Computed values

a T-phase (P42/nmc) HfO2 (100) film with 8 layers of metal ions and vacuum on both sides (indexed using lattice parameters 3.6, 3.6 and 5.2 Å, applied biaxial strain of +1.5%, nothing adsorbed) was studied in one-shot HSE06 on r2SCAN+rVV10 orbitals and geometries (remark: not checked against measurements; the film left that phase as it relaxed, and what it became depends on the search; the k-mesh can miss a band edge), where its mean ionization potential (IP) of the top and bottom surfaces equals 6.81 eV, its mean electron affinity of the two faces equals 1.33 eV and its calculated band gap Eg (counting any surface states) equals 5.49 eV.

Within r2SCAN+rVV10, a substrate-free ZrO2 film with a thickness of 8 cation layers, cut parallel to the (101) plane of the polar Pca21 crystal (polar axis c, with 1 × (3 O replaced by 2 N) on each face per 37 Å² cell, faces named by its polarization as cut) (remark: not checked against measurements; the film left that phase as it relaxed, and what it became depends on the search; the k-mesh can miss a band edge) is found to have an ionization energy (IE) of the surface toward which the polarization points of 5.29 eV, an IP on the negative side of the polarization of 5.34 eV, an Eea (positively polarised face) of 1.91 eV, an EA (negative polar face) of 1.96 eV and a calculated band gap Eg (counting any surface states) of 3.38 eV.

a free-standing (010) film of 6 cation layers cut from polar orthorhombic (Pca21) Hf0.5Zr0.5O2 (polar axis c, Hf and Zr in alternate planes, 2×1 cell, bare) was studied in r2SCAN+rVV10 (remark: not checked against measurements; the k-mesh can miss a band edge), where its mean ionization potential (IP) of the top and bottom surfaces equals 8.07 eV, its mean electron affinity of the two faces equals 3.90 eV and its calculated band gap Eg (counting any surface states) equals 4.18 eV.